Calculated properties

According to r²SCAN, MgGa3Ru4(BO3)8 in R-3, #148 has a shear modulus μ of 101 GPa and a Young's modulus E of 260 GPa.
According to r²SCAN, YCu3Ti4O12 in Im-3, #204 has a shear modulus μ of 114 GPa and a Young's modulus E of 293 GPa.